{"compound": "Ni3Cd2Sn", "space_group": "P6/mmm", "system": "(0001) surface", "method": "RPBE", "RPBE-calculated hydrogen adsorption energy ΔE_H* [eV]": -0.64}